Computed values

Within LDA, phosphorus on the silicon site (PSi) (site 4 of 10) in SnGe2Si5 [P3m1, No. 156] (1 in 30) is found to have a mean density of states in a window of roughly ±0.4 eV centred on EF of 0.153 states/eV per atom.

A neutral missing aluminum atom (VAl) (5-fold site) in La2Zn4Al3Si [P-4m2, No. 115] (40-atom cell) was studied in SG4, where its mean density of states in a window of roughly ±0.4 eV centred on EF equals 0.337 states/eV per atom.